Calculated properties

optB88-vdW//rev-vdW-DF2 predicts that the elementary step CFO* + * → CF* + O* on W(110) (remark: not checked against measurements) has an energy of reaction with all species adsorbed separately of -1.74 eV.
r2SCAN+rVV10 with HSE06 band edges gives the point defect Cu(i) in orthorhombic GeSe (at the chemical-potential limit giving the lowest formation energy, Δμ(Cu) = -0.21 eV (elemental reference)) (remark: a lower state may be missing; not checked against measurements) a defect formation energy of the +1 charge state for EF at the valence band edge of 0.37 eV, a defect formation energy of the 0 charge state for EF at the valence band edge of 1.60 eV, a defect formation energy of the -1 charge state for EF at the valence band edge of 2.37 eV and a defect formation energy E^f for a mid-gap Fermi level of 1.05 eV.
ωB97M-V/C-PCM//B3LYP-D4 predicts that the aq. reaction producing GeF(OH)3 + SiH4 from HF + Ge(OH)3(SiH3) (in pure water, 1 M undissociated molecules, continuum solvation only) (remark: checked against only a few measurements) has a G(products) − G(reactants) at 25 °C of -54.9 kJ/mol.
r²SCAN gives N on Si's site next to Sn on Si's site in diamond cubic Si (Fd-3m) (in its lowest form at each charge) a (0/−) thermodynamic transition level above the valence band edge of 0.70 eV, a pressure coefficient of ε(0/-1) − EV of -8 meV/GPa and a pressure coefficient of the depth of the (0/-1) charge transition level below the conduction band edge of -10 meV/GPa.
HSE06 on r2SCAN geometries gives an O atom (of a hydroxyl; neighbours Ga at 1.89 Å (which has 5 O), Ga at 1.96 Å (5 O); H at 0.980 Å; 0.98 Å from the defect) at interstitial H (charge -1; as a hydroxyl; nearest metals Ga at 2.4 Å, Ga at 2.4 Å, Ga at 2.5 Å, Ga at 2.8 Å and Ga at 3.2 Å) in am-Ga2O3 (remark: such values missed their lab check; a learned potential made the glass; metals trap two of the electrons, and in HSE06 such forms are almost never as stable as charge +1; includes a lasting rearrangement of the glass) a ¹⁷O quadrupole coupling C_Q (eQV_zz/h) of 6.92 MHz and an electric-field-gradient (EFG) asymmetry η of 0.50.
harmonic transition-state theory on optB88-vdW//rev-vdW-DF2 gives the reaction Ru(C2H5)Cp(CO)* → Ru(C2H5)(CO)* + (Cp)* on Ru(10-15) (remark: the same calculation in rev-vdW-DF2 missed its lab check on barriers; the barrier may be too low, as DFT didn't follow the whole path; the barrier may be far too high, as the path may not begin at the reactant's lowest pose) a log₁₀ of the forward rate constant kf (s⁻¹) at 200 °C of 8.4, a log₁₀ of the forward rate constant kf (s⁻¹) at 300 °C of 9.2, a log₁₀ of the forward rate constant kf (s⁻¹) at 400 °C of 9.7 and a log10 of the reverse reaction rate per site in s⁻¹ at unit coverages and 300 °C of 6.1.
ωB97X-D3(BJ) predicts that gaseous COI2⁺ (doublet, cation of: diiodooxocarbon) has a stockholder (Hirshfeld) charge on C of 0.14 e, a stockholder (Hirshfeld) charge on O of -0.07 e, a Hirshfeld charge q(I) per atom of 0.47 e, a Hirshfeld spin population on the C atom of 0.02, a Hirshfeld spin population on the O atom of 0.01 and a per-atom I Hirshfeld spin population of 0.48.
r2SCAN-D4//ωB97X-D3(BJ) predicts that the gas-phase dissociation Li(MeCp) → Li + MeCp (remark: not checked against measurements) has a D_0 of 3.29 eV.
r2SCAN + a Boltzmann size-effect model gives InPtLi2 (F-43m, No. 216) ((001) single crystal, in-plane transport perpendicular to [110], fully diffuse surface scattering (p = 0)) (remark: not checked against measurements; its bulk resistivity comes from a calculation that missed its lab check) a 295 K resistivity of a square nanowire, 5 nm × 5 nm cross-section of 27.2 μΩ cm, a 295 K resistivity of a square nanowire, 10 nm × 10 nm cross-section of 17.8 μΩ cm and a 295 K resistivity of a square nanowire, 20 nm × 20 nm cross-section of 13.1 μΩ cm.
HSE gives GaPd2Y (Pnma, No. 62) (r²SCAN geometry, cell setting with c < b < a) an average carrier speed at the Fermi level of 4.92 ×10⁵ m/s.
harmonic transition-state theory on optB88-vdW//rev-vdW-DF2 predicts that the reaction CH3N(CH2)CH2CH2N(CH3)CH3* → CH3N(CH)CH2CH2N(CH3)CH3* + H* on Al/Ni-terminated NiAl(110) (remark: the same calculation in rev-vdW-DF2 missed its lab check on barriers) has a log₁₀ of the forward rate constant kf (s⁻¹) at 200 °C of 6.6, a log₁₀ of the forward rate constant kf (s⁻¹) at 300 °C of 7.7, a log₁₀ of the forward rate constant kf (s⁻¹) at 400 °C of 8.5 and a log10 of the reverse reaction rate per site in s⁻¹ at unit coverages and 300 °C of 8.3.
GGA-PBEsol gives wurtzite GaN with Sc on 33.3% of the cation sites ((0001) film at +1% biaxial strain, one quasi-random Ga32Sc16N48 cell, uniform polarization reversal through the layered hexagonal structure) (remark: not checked against measurements) a polarization reversal barrier of 247.2 meV per formula unit and an energy of the switched state relative to the initial state, with the dopant sites unchanged of 0.6 meV per formula unit.
PBE0-D3(BJ) gives gaseous MoF5(OMe) a molecular dipole moment of 4.73 D, an energy of the highest occupied molecular orbital of -10.47 eV, a theoretical E_gap (HOMO-LUMO) of 5.83 eV, a zero-point vibrational energy (ZPVE) of 142.8 kJ/mol, a standard molar entropy S°_m(298 K) of 415 J/(mol K) and a calculated harmonic wavenumber of the strongest IR absorption band of 716 1/cm.
LAK on r2SCAN geometries gives amorphous In-Ga-Zn oxide (In:Ga:Zn = 5:1:3) (defect-free) (remark: such values missed their lab check; a learned potential made the glass) a ¹⁷O C_Q magnitude averaged over sites and over 4 quenched models of 2.78 MHz, a lowest per-sample mean magnitude of the ¹⁷O nuclear quadrupole coupling constant C_Q across 4 quenched samples of 2.62 MHz, a ¹⁷O NMR quadrupolar coupling C_Q (mean absolute value, maximum over 4 melt-quench models) of 2.91 MHz, a scatter (1σ) of the mean size of the quadrupole coupling C_Q of ¹⁷O (over 4 quenched samples) of 0.14 MHz, a mean size of the quadrupole coupling C_Q of ⁶⁷Zn (mean over 4 quenched samples) of 21.4 MHz and a mean size of the quadrupole coupling C_Q of ⁶⁷Zn (lowest of 4 quenched samples) of 19.9 MHz.
r²SCAN gives AlN (P6_3mc, No. 186) (wurtzite, (0001)[2-1-10] shear, all other stress components relaxed) a separation of the aluminum–nitrogen neighbours most extended by the load when sheared to 0% strain of 1.887 Å, a separation of the aluminum–nitrogen neighbours most extended by the load when sheared to 1.4% strain of 1.890 Å, a separation of the aluminum–nitrogen neighbours most extended by the load when sheared to 3.5% strain of 1.895 Å, a separation of the aluminum–nitrogen neighbours most extended by the load when sheared to 7% strain of 1.903 Å, a separation of the aluminum–nitrogen neighbours most extended by the load when sheared to 10.5% strain of 1.912 Å and a separation of the aluminum–nitrogen neighbours most extended by the load when sheared to 14% strain of 1.922 Å.
PBE0-D3(BJ)//ωB97X-D3(BJ) gives the CoF + Cl⁺ + 2e⁻ channel in the electron ionization of gas-phase CoFCl (remark: not checked against measurements; a ground state's spin is unsure) a minimum energy thermochemically required for the reaction at 0 K of 17.34 eV.